Calculated properties

Cs4PbO4 (P21/c) by r2SCAN+rVV10 -> number of electrons in occupied 2p states per O atom 5.1, mean energy of the filled oxygen 2p states measured from the valence band edge -0.72 eV
BiTeAt (P3m1) by r2SCAN+rVV10 -> mean Bader charge on bismuth atoms 0.83 e, mean Bader charge on tellurium atoms -0.45 e, mean Bader charge on astatine atoms -0.37 e
Mn2AlSi (Pmmm) by DFT-r2SCAN -> minimum Mn–Mn interatomic distance 2.60 Å, nearest-neighbour Mn–Si distance 2.60 Å, nearest-neighbour Mn–Al distance 2.64 Å
RhPdGa2 (P4/mmm) by DFT-r2SCAN -> bare Drude plasma energy 6.46 eV, lowest of the three principal unscreened plasma energies 5.37 eV, lowest volume plasmon energy E_p 17.52 eV, total solar absorptance of an opaque surface 41 %, visible light transmittance of a 10 nm film 35 %, hyperbolic bandwidth 0.00 eV